crystal  symmetry  system  method  remark  result
amorphous AlN  -  Ir on Al's site, mean over sites  DFT-r2SCAN  the same calculation in HSE06 failed its lab check in oxides; a learned potential made the glass  (+1/+2) level relative to the valence band maximum -0.06 eV; (0/+1) level relative to the valence band maximum 0.68 eV; (−1/0) level relative to the valence band maximum 1.43 eV; (−2/−1) level relative to the valence band maximum 1.78 eV; (−2/0) level relative to the valence band maximum 1.61 eV
La2NiIr  P21/m  193Ir Mössbauer spectrum  DFT-r2SCAN  -  electric quadrupole splitting at the iridium nucleus 2.67 mm/s; iridium electric field gradient (V_zz) 15.9 ×10²¹ V/m²; η of the EFG at Ir 0.74
tetragonal ZnNi₂CoN  P4/mmm, #123  -  r²SCAN with spin–orbit coupling  -  local orbital moment on Co for spin quantisation along the a axis 0.027 μB
vertical PtS₂/PbI₂ heterostructure of monolayers  -  -  r²SCAN+rVV10 with HSE06 band edges  this method failed a lab check: barrier for holes  ΔE_v (PbI₂ relative to PtS₂) 0.103 eV
monoclinic Nb₃MnO₆  C2/m, #12  -  r²SCAN with spin–orbit coupling  -  magnetocrystalline anisotropy constant 0.065 MJ/m³; anisotropy energy E_ani 0.048 meV per magnetic atom
tetragonal Cr₅B₃  I4/mcm, #140  -  DFT-r2SCAN  -  smallest principal Drude plasma energy ħω_p 4.40 eV; lowest plasmon energy 13.15 eV; width of the hyperbolic frequency range 0.00 eV
tetragonal PtSm₂BaO₅  P4/mbm, #127  vanadium-for-platinum substitution  DFT-HSE06  4f levels left out  (−3/−2) level relative to the valence band maximum 3.53 eV; (−3/−2) level's depth below the conduction band minimum 0.37 eV
monoclinic MgI₂O₆  P2₁, #4  -  DFT-r2SCAN  -  rms vibrational amplitude of magnesium along a single axis at T = 298 K 0.096 Å; rms vibrational amplitude of iodine along a single axis at T = 298 K 0.087 Å; rms vibrational amplitude of oxygen along a single axis at T = 298 K 0.117 Å
CrNiPt2  P4/mmm  -  r²SCAN with spin–orbit coupling  -  orbital contribution to the Ni magnetic moment with spins oriented along the c axis 0.022 μB; local orbital moment on Ni for spin quantisation along the a axis 0.006 μB
monoclinic InZn₂Sr₈  C2/m, #12  -  DFT-r2SCAN  -  zinc electric field gradient (V_zz) 2.36 ×10²¹ V/m²; η of the EFG at Zn 0.03; magnitude of the Zn quadrupole coupling constant 6.95 MHz; position of the highest-frequency peak in the zinc NQR spectrum 2.08 MHz; indium electric field gradient (V_zz) -1.72 ×10²¹ V/m²; η of the EFG at In 0.34
Fd-3m Si(111) on R-3 CrGeTe3(0001)  -  -  r²SCAN+rVV10 with HSE06 band edges  -  ΔE_v (Si relative to CrGeTe₃) -0.72 eV; ΔE_c (Si relative to CrGeTe₃) -0.16 eV
orthorhombic ZnIrLa₃  Fmmm, #69  -  DFT-r2SCAN  -  iridium electric field gradient (V_zz) 6.74 ×10²¹ V/m²; η of the EFG at Ir 0.23; magnitude of the Ir quadrupole coupling constant 133 MHz; position of the highest-frequency peak in the iridium NQR spectrum 67.1 MHz